DFT results

CCHC(C)O adsorbed on the Mo(110) surface by rev-vdW-DF2 -> shortest bond from adsorbate C to surface Mo 2.03 Å, shortest bond from adsorbate O to surface Mo 2.11 Å, longest C-C bond length within the adsorbate 1.47 Å, C-H bond length within the adsorbate 1.09 Å, C-O bond length within the adsorbate 1.34 Å